Calculated properties

| Formula | Space group | Theory | Result |
|---|---|---|---|
| Co4Ga5Mg | P4/mmm, #123 | r2SCAN | electrons per atom (filled shells, Co 3d) 8.0; band centre from the Fermi level (filled shells, Co 3d) -1.77 eV; electrons per atom (filled shells, Ga 4s) 1.1; band centre from the Fermi level (filled shells, Ga 4s) -7.39 eV; electrons per atom (filled shells, Ga 4p) 2.4; band centre from the Fermi level (filled shells, Ga 4p) -4.31 eV |
| BaGaMgPd | R3m, #160 | r2SCAN | states at the Fermi level 0.71 per eV per atom |
| Ba2CrO6Pu | Fm-3m, #225 | r2SCAN+U | energy above hull 10 meV/atom; density 7.77 g/cm³ |
| La2O7Th2 | P-4m2, #115 | r2SCAN | energy above hull 61 meV/atom; cohesive energy 7.50 eV/atom; density 7.85 g/cm³; formation energy with spin-orbit coupling -3.900 eV/atom |
| CaMg3 | P6_3/mmc, #194 | r2SCAN | nearest neighbours (Mg–Mg) 3.24 Å; nearest neighbours (Ca–Mg) 3.36 Å |
| α-zirconium monosilicide | Pnma, #62 | r2SCAN | plasma frequency 2.84 eV; rms Fermi velocity 4.96 ×10⁵ m/s; resistivity times mean free path 31.6 ×10⁻¹⁶ Ω m²; lowest plasma frequency 2.81 eV; highest plasma frequency 2.87 eV; resistivity times mean free path along best axis 30.6 ×10⁻¹⁶ Ω m² |
| Cs6K7 | P6_3/mmc, #194 | r2SCAN | elastic constant (C11) 4.6 GPa; elastic constant (C12) 1.7 GPa; elastic constant (C13) 1.4 GPa; elastic constant (C33) 4.7 GPa; elastic constant (C44) 1.0 GPa |
| AgGeY2 | P2_1/m, #11 | r2SCAN | volume 24.0 Å³ per atom |